{"compound": "ScPd₄Ga", "space_group": "C2/m, No. 12", "method": "r2SCAN", "bulk modulus B [GPa]": 151}
{"compound": "Mg₂InN", "space_group": "Cmcm, No. 63", "method": "r2SCAN", "real part of the dielectric function at 633 nm": 7.0, "Im(ε) at 633 nm": 13}
{"compound": "RbBa₂ReN₄", "space_group": "Pmn2₁, No. 31", "method": "r2SCAN shifted to the HSE06 gap", "a-axis refractive index at 589 nm": 2.39, "refractive index n along [010] at λ = 589 nm": 2.35, "refractive index n in the crystallographic c direction at λ = 589 nm": 2.36}
{"compound": "Sr₂Pt₂Bi₃", "space_group": "C2/m, No. 12", "method": "r2SCAN+rVV10", "ħω_p (intraband, unscreened) [eV]": 3.80, "smallest eigenvalue of the unscreened plasma frequency tensor [eV]": 2.94, "lowest plasmon energy [eV]": 11.31, "localized surface plasmon resonance quality factor −ε_1/ε_2 at 633 nm": 0.19, "absorptance averaged over the solar spectrum in the opaque limit [%]": 43, "visible light transmittance of a 10 nm film [%]": 28}